Simulation summary

reaction Ir(CH2CHCH2)3* + O* → Ir(CH2CHCH2)2(CH2CCH2)* + OH* on Ir(211) precovered with 7.7 O per nm², 1.82 nm² cell by optB88-vdW//rev-vdW-DF2 (remark: the same calculation in rev-vdW-DF2 missed its lab check on clean surfaces' barriers; the surface itself rearranges; the layer rearranges into a higher form than its reference, and a lower one may exist; it binds differently on the clean surface; the clean surface's cell may differ in width) => change in transition-state energy from the clean surface, with both energies relative to the gas 2.99 eV
the reaction CH3OH* → CH3* + OH* on Ru(10-15) precovered with 1.8 (EtCp) per nm², 1.69 nm² cell by RPBE//rev-vdW-DF2 (remark: the clean surface was searched harder than the layer; only an estimate, as no saddle converged; the clean surface's cell may differ in width) => change in transition-state energy from the clean surface, with both energies relative to the gas -0.23 eV
dissociation of adsorbed CH3CH2OH into CH2CH2OH* and H* on Rh(111) bearing 1.3 hexafluoroacetylacetonate per nm², 1.57 nm² cell, hfac: hexafluoroacetylacetonate by RPBE//rev-vdW-DF2 (remark: the clean surface's cell may differ in width) => change in transition-state energy from the clean surface, with both energies relative to the gas -0.25 eV
the reaction CH3CH(CH3)OH* → CH3CH(CH3)O* + H* on Mo(110) precovered with 8.0 Cl per nm², 1.12 nm² cell by optB88-vdW//rev-vdW-DF2 (remark: the same calculation in rev-vdW-DF2 missed its lab check on clean surfaces' barriers) => change in transition-state energy from the clean surface, with both energies relative to the gas 0.96 eV